Simulation summary

- K2IrBr6 [C2/m], (001) surface, 5.9 Å film: r2SCAN total magnetic moment per atom 0.1 μ_B/atom
- NaCl-type NpN(0 0 1) surface, 19.2 Å thick film: PBEsol total magnetic moment per atom 1.5 μ_B/atom
- rhombohedral NdRbS₂ [R-3m, #166]: PBEsol+SOC total magnetic moment per atom 0.7 μ_B/atom
- tetragonal IrFeCaP₂(1 0 0) surface [I-4m2, #119], 3.9 Å thick film: PBEsol (remark: doubtful: the cells may differ in a second way, such as a distortion that only some of them made, so their differences needn't come from the stated change) total magnetic moment per atom 0.4 μ_B/atom
- hexagonal AlCrTi₄N₂(11-20) surface [P-6m2, #187], 4.4 Å thick film: r2SCAN total magnetic moment per atom 0.3 μ_B/atom
- triclinic Co₂Fe₂Mo [P-1, #2]: PBEsol total magnetic moment per atom 1.4 μ_B/atom
- tetragonal Co₃B [I-42m, #121]: PBEsol total magnetic moment per atom 0.8 μ_B/atom; vs measured: Co3B (Fe3C type, Pnma): saturation moment per atom = 0.84 μB (bulk magnetic measurements)
- cubic GaCoRhNb(1 1 0) surface [F-43m, #216], 6.4 Å thick film: BEEF-vdW total magnetic moment per atom 0.0 μ_B/atom
- tetragonal SnFe₈(0 0 1) surface [I4/mmm, #139], 5.3 Å thick film: PBEsol total magnetic moment per atom 2.2 μ_B/atom
- Heusler SnPd₂Er: HSE06 total magnetic moment per atom 0.8 μ_B/atom
- monoclinic Cr₂Cu₂Ba₂TeS₅ [Pm, #6]: HSE06 total magnetic moment per atom 0.5 μ_B/atom
- orthorhombic Ni₅Fe₃ [Cmmm, #65]: optPBE-vdW total magnetic moment per atom 1.4 μ_B/atom
- tetragonal NiPdPtCo(1 0 0) surface [I-4m2, #119], 3.8 Å thick film: PBEsol total magnetic moment per atom 0.9 μ_B/atom
- tetragonal Pd₂Pt₃Fe₅(1 1 0) surface [P4/mmm, #123], 7.6 Å thick film: r2SCAN total magnetic moment per atom 1.8 μ_B/atom
- NaFeGe2O6 [C2/c]: HISS (remark: not the ground state) total magnetic moment per atom 0.5 μ_B/atom
- YCo2P2 [P4/nmm], (100) surface, 5.8 Å film: r2SCAN total magnetic moment per atom 0.3 μ_B/atom